{"compound": "LaYO3", "space_group": "R-3", "system": "R-3 order with 56% unlike pairs", "method": "HSE06 hybrid DFT", "remark": "doubtful: a label or description may not fit the structure that was computed", "ΔE relative to the R-3 ordered structure (61% unlike pairs) [meV atom⁻¹]": -5.450}